* delta-Pd2Al3: DFT (r2SCAN) volume 15.9 A^3/atom